First-principles data

HSE06 hybrid DFT run on zircon-type ZrSiO4, O monovacancy next to a P dopant on a Si site finished: association energy (positive if bound) for p-type limit, E_F = E_v = -0.81 eV, association energy (positive if bound) for E_F = E_v + E_g/2 = 0.74 eV, association energy (positive if bound) for neutral pair from neutral constituents = 1.59 eV
r2SCAN meta-GGA run on ordered Hf0.5Zr0.5O2 [Pc], W dopant on a Hf site next to a Mg dopant on a Hf site, ordered mixed crystal (remark: the host may rearrange around Mg_Hf–W_Hf(+2); the host may rearrange around Mg_Hf(0)) finished: association energy (positive if bound) for (Mg_Hf–W_Hf)^{••} from Mg_Hf^{×} + W_Hf^{••} = 0.40 eV
r2SCAN meta-GGA run on MgO [Fm-3m], F on O's site next to a vacancy of Mg finished: association energy (positive if bound) for (F_O–V_Mg)^{•} from F_O^{•} + V_Mg^{×} = 0.75 eV, association energy (positive if bound) for (F_O–V_Mg)^{×} from F_O^{•} + V_Mg′ = 1.10 eV, association energy (positive if bound) for (F_O–V_Mg)′ from F_O^{•} + V_Mg′′ = 1.47 eV
r2SCAN meta-GGA run on monoclinic zirconia [P2_1/c], N dopant on an O site next to a C dopant on an O site (remark: C_O–N_O(+7) may not be converged; C_O(+6) may not be converged; a level of C_O–N_O may be missing) finished: association energy (positive if bound) for (C_O–N_O)^{•••••••} from C_O^{••••••} + N_O^{•} = 0.39 eV